| crystal | symmetry | method | volume per atom [Å³/atom] |
|---|---|---|---|
| orthorhombic W3NbC2N2 | No. 25 | rVV10 | 10.9 |